{"compound": "In2S3", "space_group": "R-3c", "system": "(10-10) surface, 3.8 Å film", "method": "PBEsol+D3(BJ)", "ionisation energy [eV]": 6.07}
{"compound": "CdZn4S3Se2", "space_group": "I-4m2", "system": "(100) surface, 3.9 Å film", "method": "HSE06", "ionisation energy [eV]": 6.05}
{"compound": "NbS₂H", "space_group": "R3m", "system": "sheet, 2-layer stack", "method": "r2SCAN+D3(BJ)", "ionisation energy [eV]": 6.48}
{"compound": "BaPdO₃(10-10) surface", "space_group": "P6₃mc", "system": "4.9 Å slab", "method": "HISS", "ionisation energy [eV]": 5.33}
{"compound": "KCrOsO₆(11-20) surface", "space_group": "P312", "system": "7.6 Å slab", "method": "r2SCAN", "remark": "not the ground state", "ionisation energy [eV]": 5.94}
{"compound": "W₃Mo₂S₁₀", "space_group": "Cm", "system": "sheet, 2-layer stack", "method": "r2SCAN+D3(BJ)-ATM", "remark": "doubtful", "ionisation energy [eV]": 5.51}
{"compound": "Na2SrO2", "space_group": "P-3m1", "system": "(11-20) surface, 7.5 Å film", "method": "LDA", "ionisation energy [eV]": 3.49}
{"compound": "MnBiS₂Cl(010) surface", "space_group": "Pnma", "system": "3.8 Å slab", "method": "HSE06", "remark": "not the ground state", "ionisation energy [eV]": 6.62}
{"compound": "AlBiSe", "system": "sheet", "method": "HSE06", "ionisation energy [eV]": 4.63}
{"compound": "B₂NP(110) surface", "space_group": "Pmc2₁", "system": "5.0 Å slab", "method": "HSE12", "ionisation energy [eV]": 6.08}
{"compound": "HgGeS(11-20) surface", "space_group": "P3m1", "system": "10.7 Å slab", "method": "LDA", "ionisation energy [eV]": 5.51}
{"compound": "In₄GaAsSb₄(11-20) surface", "space_group": "R3m", "system": "9.0 Å slab", "method": "r2SCAN", "ionisation energy [eV]": 4.85}
{"compound": "Sr₂HfS₄(100) surface", "space_group": "Pbam", "system": "10.9 Å slab", "method": "rev-vdW-DF2", "ionisation energy [eV]": 5.37}
{"compound": "SnPtS2Se2", "space_group": "Cm", "system": "sheet, 1 layer", "method": "r2SCAN+D3(BJ)", "remark": "doubtful", "ionisation energy [eV]": 5.70}
{"compound": "Mg₂SSe(110) surface", "space_group": "I-42d", "system": "12.3 Å slab", "method": "PBEsol", "ionisation energy [eV]": 6.31}
{"compound": "Cu₂SiS₃(100) surface", "space_group": "Cmc2₁", "system": "5.4 Å slab", "method": "HSEsol", "ionisation energy [eV]": 6.02}